First-principles data

Zr3Ir2PdGaAl2 (space group Amm2, No. 38) / r²SCAN / formation enthalpy -0.97 eV per atom
ZrPdCuIn (space group F-43m, No. 216) / PBEsol / elastic constant C44 75.44 GPa / Hill-averaged Poisson ratio 0.362 / longitudinal wave velocity of the polycrystalline aggregate 4.682 km/s / vt (polycrystal) 2.175 km/s / ΘD (elastic) 284.9 K
Li2ThAs2 (space group P-3m1, No. 164) / r²SCAN / formation enthalpy -1.22 eV per atom
CSe2 (space group P42/mnm), at 1 GPa / HISS / calculated bandgap energy 2.97 eV
Al3PAsSb (space group P3m1, No. 156) / PBEsol (remark: doubtful) / total (electronic + ionic) dielectric constant 12.1
Cu5Zn4In (space group P4/mmm, No. 123), ε = +1.6% along [110], all other strain components zero / r²SCAN / near-Fermi-level density of states (DOS, window half-width ≈ 0.2 eV) 0.224 states/eV per atom / total energy per atom referenced to zero strain 2.292 meV/atom / uniaxial normal stress (compression negative) 3.346 GPa
BaCoO2 (space group Cmme, No. 67), +0.75% (010) biaxial strain / PBEsol+DMFT / largest lasting magnetic moment of any d shell in the paramagnetic regime 2.865 μB / maximum instantaneous local moment of a d shell 2.893 μB
BaSrRu2O6 (space group P6_3/mmc, No. 194), pressurized to 6 GPa / r²SCAN / volume per atom 12.6 A^3/atom
Pb3Cd2S5 (space group I4/mmm), +0.75% biaxial strain in the (100) plane / r2SCAN+rVV10 / conduction-band effective mass 0.26 m_e
Ge2Sn3ZnO6 (space group P4mm, No. 99) / r²SCAN / reciprocal of the direction-averaged inverse hole effective mass 1.311 m_e
In2WO6 (space group I-42m) / PBEsol (remark: without LO-TO splitting) / ω_max(Γ) 983 cm-1
C5H12S4 (space group I-4, No. 82) / r2SCAN+rVV10 / mass per unit volume 1.404 g/cc / mean nearest-neighbour (NN) spacing 1.210 Å / lattice constant a 7.560 Å / cell length c 8.294 Å / average first-shell bond length around the S site 1.348 Å
Sr4PbS5 (space group I4/m, No. 87) / HSE06 / calculated lowest direct band-gap energy E_dir 3.069 eV
FeTi2Si2 (space group Immm, No. 71), +3% [001]/[010] shear strain / PBEsol / near-Fermi-level density of states (DOS, window half-width ≈ 0.2 eV) 0.722 states/eV per atom / total energy per atom referenced to zero strain 5.141 meV/atom / τ_shear 4.048 GPa
RbBrF2 (space group R-3m, No. 166), lattice fixed to that of CsBrF2 / MGGAC / conduction-band effective mass 1.26 m_e
Sr3GeO (space group Pnma), +2.4% uniaxial strain along [010] / HSE06 (remark: doubtful: the k-mesh, or the interpolation on it, may be too coarse) / calculated bandgap energy 0.75 eV